Pd6Sb2P (P-62m), (10-10) surface, 18.0 Å film
functional: optB88-vdW
average DOS within approximately ±0.2 eV of the Fermi level: 0.460 states/eV per atom

Ti6RuFe (I4/mmm)
functional: r²SCAN
average DOS within approximately ±0.2 eV of the Fermi level: 1.082 states/eV per atom